First-principles data

With DFT (PBEsol), we obtain for La2TiAlSe6 [Fm-3m] an E_form of -1.2 eV atom⁻¹.